First-principles data

When splitting of chemisorbed AlH₂Cl into adsorbed AlH₂ and a chlorine adatom on Al-terminated NiAl(100) is calculated with rev-vdW-DF2 (remark: an earlier saddle may be higher), the Al-Cl distance in the transition state (breaking bond) is 3.13 Å, the magnitude of the transition state's imaginary frequency (rigid slab) is 60 cm-1, the net Bader charge on the adsorbate in the transition state is -1.73 e and the zero-point correction to the forward barrier is -0.02 eV.